## Mn3Co4Ni (space group Amm2)
MEAM (force field) results
lowest optical phonon at the zone centre (negative if imaginary): 128.6 cm⁻¹

## rhombohedral boron nitride
vdW-DF-cx results
lowest optical phonon at the zone centre (negative if imaginary): 697.2 cm⁻¹

## tetragonal hafnia, -2% biaxial strain in the (001) plane
PBE results
remark: doubtful
lowest optical phonon at the zone centre (negative if imaginary): 91.48 cm⁻¹

## Zn2AuPdGe2 (space group #160)
PET-OMat-S (machine-learned potential) results
lowest optical phonon at the zone centre (negative if imaginary): 32.69 cm⁻¹

## SrCN2 (strontium cyanamide) (space group #166), on the lattice of CaCN2
r2SCAN results
lowest optical phonon at the zone centre (negative if imaginary): 283.3 cm⁻¹

## Ga2CaAs2 (space group #166)
r2SCAN results
lowest optical phonon at the zone centre (negative if imaginary): 75.78 cm⁻¹

## Al4P2NSb (space group #25)
PET-OMAD-S (machine-learned potential) results
lowest optical phonon at the zone centre (negative if imaginary): 71.26 cm⁻¹

## HfNbN2 (space group Pmmn)
PET-OMat-S (machine-learned potential) results
lowest optical phonon at the zone centre (negative if imaginary): 130.8 cm⁻¹

## Cd7S5Se2 (space group #160)
Stillinger-Weber (force field) results
lowest optical phonon at the zone centre (negative if imaginary): 35.68 cm⁻¹

## Co4Zr4Sb3P (space group #215)
PBE results
lowest optical phonon at the zone centre (negative if imaginary): 96.08 cm⁻¹
birefringence (extraordinary less ordinary index): 0.000

## GeSb2Te4 (GST124), sheet
PET-OMat-S (machine-learned potential) results
lowest optical phonon at the zone centre (negative if imaginary): 24.51 cm⁻¹

## ZnCdSe2 (space group #160)
PBEsol results
lowest optical phonon at the zone centre (negative if imaginary): 28.62 cm⁻¹